Simulation summary

bare monoclinic HfO2(-111), Nb atom (in Cl4Nb; bonded to 4 Cl, and to 2 O of the surface) of reacted NbCl5 (split into Cl4Nb (on Hf and O) and Cl (on Hf)), coverage 0.76 per nm² by r2SCAN ΔSCF on r2SCAN+rVV10 geometries (remark: its lab check passed, but had no case like this; its calibration, in a metal, may not carry over; other products may be lower; less sure, as electrons probably drifted into a level that the hole pulls down; less sure for a transition metal in a compound) → Nb 3d5/2 core-level binding energy (CLBE, from the surface's pre-adsorption vacuum level, aligned to one measured peak) 212.74 eV